First-principles data

| Crystal | System | Method | Remark | Result |
|---|---|---|---|---|
| isolated neutral Al–Tl diatomic system | ΔE = E_pair − ΣE_atom, lowest electronic state identified | scalar-relativistic ωB97M-V | not checked against measurements; lacks spin-orbit coupling, which matters here | interaction potential at an internuclear distance of 1 Å 133.1 eV; interaction potential at an internuclear distance of 1.1 Å 85.36 eV; interaction potential at an internuclear distance of 1.2 Å 55.70 eV; interaction potential at an internuclear distance of 1.3 Å 36.88 eV; interaction potential at an internuclear distance of 1.4 Å 24.63 eV; interaction potential at an internuclear distance of 1.5 Å 16.45 eV |
| isolated neutral K–Sr diatomic system | ΔE = E_pair − ΣE_atom, lowest electronic state identified | scalar-relativistic ωB97M-V | not checked against measurements | interaction potential at an internuclear distance of 3.25 Å 0.484 eV; interaction potential at an internuclear distance of 3.5 Å 0.188 eV; interaction potential at an internuclear distance of 3.75 Å 0.016 eV; interaction potential at an internuclear distance of 4 Å -0.071 eV |